Simulation summary

Compound; Symmetry; Case; Theory; Work function Φ [eV]; measured
La3IrPt2; C2/m; (100) surface, 20.6 Å film; GGA-PBEsol; 3.25; -
As1 Sc4 Se4(0 0 1) surface; I4/m; 5.4 Å slab; GGA-PBEsol; 3.78; -
Hf1 N4 Nb1 Zr2(11-20) surface; R3m; 7.9 Å slab; TM; 3.39; -
Ge2 La1 Li1(0 0 1) surface; Pnma; 21.5 Å slab; AM05; 3.04; -
NaCl-type indium monoarsenide(1 1 0) surface; -; 16.0 Å slab; r²SCAN+SOC; 4.75; InAs (F-43m): work function 4.9 eV (single crystal, (110) face, cleaved facet)
Mo1 Nb2 W2(0 1 0) surface; Fmm2; 9.0 Å slab; r2SCAN meta-GGA; 4.64; -
Co1 Ga1 Ru1 Zr1(1 1 0) surface; F-43m; 10.8 Å slab; v2-sregTM; 4.22; -
Cu8 Sn1(1 0 0) surface; I4/mmm; 7.8 Å slab; MS-B86bl; 4.31; -